Simulation summary

We ran r²SCAN on ScVO3 in Pnma and found that its shear modulus G is 76 GPa and its Young's modulus of elasticity is 203 GPa.

When Nb<sub>3</sub>Cu<sub>2</sub> in No. 139 is calculated with r2SCAN+rVV10, the shear modulus G is 61 GPa and the Young's modulus of elasticity is 165 GPa.

We ran r²SCAN on MnFeB<sub>2</sub> in No. 11 and found that its shear modulus G is 183 GPa and its Young's modulus of elasticity is 436 GPa.

When RbNa<sub>2</sub>CrO<sub>4</sub> in No. 121 is calculated with r2SCAN+U, the shear modulus G is 21 GPa and the Young's modulus of elasticity is 56 GPa.